DFT results

Y<sub>6</sub>Pd<sub>5</sub>Cu (space group Cmmm); r2SCAN; shear modulus 33.3 GPa; Young's modulus 89.2 GPa; Poisson ratio 0.34; density 7.33 g/cm³; hydrostatic bulk modulus 92.4 GPa; universal anisotropy index 0.03
ZnBeSe2 (space group P3m1); r2SCAN; shear modulus 38.6 GPa; Young's modulus 97.9 GPa; Poisson ratio 0.27; density 4.83 g/cm³; hydrostatic bulk modulus 70.3 GPa; universal anisotropy index 0.25
Pd<sub>2</sub>SnO<sub>6</sub> (space group C2/m); r²SCAN+rVV10; shear modulus 54.2 GPa; Young's modulus 135 GPa; Poisson ratio 0.24; density 6.71 g/cm³; hydrostatic bulk modulus 53.5 GPa; universal anisotropy index 6.2
ZrTi<sub>2</sub>O (space group Cmmm); r2SCAN; shear modulus 97.4 GPa; Young's modulus 241 GPa; Poisson ratio 0.24; density 5.69 g/cm³; hydrostatic bulk modulus 152 GPa; universal anisotropy index 0.16